Simulation summary

| Crystal | Symmetry | Theory | E_f [eV per atom] |
|---|---|---|---|
| Zn2Sc3InO8 | R-3m, no. 166 | r2SCAN+D3(BJ)-ATM | -2.8 |